Computed values

## Mo3SnS7Te (P3m1), Sc substituting for Mo (site 1 of 3), 1 in 9
LDA results
density of states within about 0.4 eV of the Fermi level: 0.203 states/eV per atom

## Ni2PdIrTa4Si8 (Cm)
r2SCAN results
density of states within about 0.4 eV of the Fermi level: 0.391 states/eV per atom
energy of mixing from Ta2PdNiSi4 and Ta2IrNiSi4 in the Pm structure: 9.208 meV/atom

## CoMn2Ge (F-43m), Ta_Co defect, sublattice concentration 1/8
r²SCAN+rVV10 results
density of states within about 0.4 eV of the Fermi level: 0.421 states/eV per atom
spin polarisation near the Fermi level: 2.58 %
net spin moment of the cell: 61.92 μB
largest spin moment on one atom: 3.705 μB

## Ta2PtTe5Se (Cm)
HSE06 results
density of states within about 0.4 eV of the Fermi level: 0.157 states/eV per atom

## GaAlZn2Au4La2 (C222)
optB88-vdW results
remark: doubtful: it relaxed to a cell whose proportions differ from the given one's by over 8%
density of states within about 0.4 eV of the Fermi level: 0.605 states/eV per atom
energy of mixing from LaAu2ZnAl and LaAu2ZnGa in the I-4m2 structure: -2.521 meV/atom

## SnAg2Pd9 (P4/mmm), In_Sn defect, sublattice concentration 1/4
BEEF-vdW results
density of states within about 0.4 eV of the Fermi level: 0.915 states/eV per atom

## AlNb2Sc (P4/mmm), Ti_Sc defect, sublattice concentration 1/8
r2SCAN results
density of states within about 0.4 eV of the Fermi level: 0.817 states/eV per atom

## Ga2InBAs4 (R3m), Hg_In defect, sublattice concentration 1/4
PBEsol results
density of states within about 0.4 eV of the Fermi level: 0.096 states/eV per atom

## CoRhSrO6 (P312), O_i^× defect, calculated in a cell of 27 atoms
r2SCAN results
density of states within about 0.4 eV of the Fermi level: 0.358 states/eV per atom
spin polarisation near the Fermi level: -51.00 %
net spin moment of the cell: 9.999 μB
largest spin moment on one atom: 1.059 μB

## Rb2NbCl6 (Fm-3m), neutral He interstitial, 36-atom cell
PBEsol results
density of states within about 0.4 eV of the Fermi level: 0.748 states/eV per atom

## Fe3Te8 (R-3), Cr_Fe defect, sublattice concentration 1/9
r2SCAN results
density of states within about 0.4 eV of the Fermi level: 0.402 states/eV per atom
spin polarisation near the Fermi level: 3.44 %
net spin moment of the cell: 13.98 μB
largest spin moment on one atom: 3.272 μB

## NiPt2Co3Fe6 (P4mm), Cu_Co defect (14-fold site), 8.33% Cu doping
PBEsol results
density of states within about 0.4 eV of the Fermi level: 0.894 states/eV per atom
spin polarisation near the Fermi level: -52.92 %
net spin moment of the cell: 89.55 μB
largest spin moment on one atom: 2.942 μB

## Pt3Mn (P63/mmc)
GAM results
density of states within about 0.4 eV of the Fermi level: 0.862 states/eV per atom
spin polarisation near the Fermi level: 7.60 %
largest spin moment on one atom: 3.963 μB
experiment: Pt3Mn (Cu3Au type, Pm-3m): ordered moment 3.64 μB (for Mn, ordered state)

## Sc3AsS2 (P-3m1)
r2SCAN results
density of states within about 0.4 eV of the Fermi level: 0.435 states/eV per atom

## Ga4CuRh3 (P4/mmm)
r2SCAN results
density of states within about 0.4 eV of the Fermi level: 0.333 states/eV per atom

## Al16Rh7Ti6 (Fm-3m), Nb_Ti defect, sublattice concentration 1/6
r²SCAN-L results
density of states within about 0.4 eV of the Fermi level: 0.460 states/eV per atom

## In3Ir5 (Cmmm), v_Ir^× defect (site 2 of 3), calculated in a cell of 32 atoms
optPBE-vdW results
density of states within about 0.4 eV of the Fermi level: 0.889 states/eV per atom

## SrMg6Al2 (P4/mmm), Y substituting for Sr, 1 in 4
PBEsol results
density of states within about 0.4 eV of the Fermi level: 0.433 states/eV per atom

## PtCo3Fe3Mn (P4mm), Cu_Mn defect, sublattice concentration 1/4
r2SCAN results
remark: not the ground state
density of states within about 0.4 eV of the Fermi level: 0.798 states/eV per atom
spin polarisation near the Fermi level: -61.20 %
net spin moment of the cell: 66.17 μB
largest spin moment on one atom: 3.501 μB

## Nb2TaMo5W (Cm)
HISS results
density of states within about 0.4 eV of the Fermi level: 0.402 states/eV per atom

## InPd4La2Si3 (P-4m2)
WC results
density of states within about 0.4 eV of the Fermi level: 0.577 states/eV per atom

## K3TiTa2O9 (P-3m1), neutral Ti-on-K antisite (site 1 of 2), 30-atom cell
SOGGA11 results
density of states within about 0.4 eV of the Fermi level: 0.247 states/eV per atom

## Cu3Au-type Cu3Pd, As_Cu defect, 8.33% As doping
PBEsol results
density of states within about 0.4 eV of the Fermi level: 0.278 states/eV per atom

## ordered Sn0.5Si0.5C (R3m), Bi_Sn defect, sublattice concentration 1/7
r²SCAN+D3(BJ) results
density of states within about 0.4 eV of the Fermi level: 0.116 states/eV per atom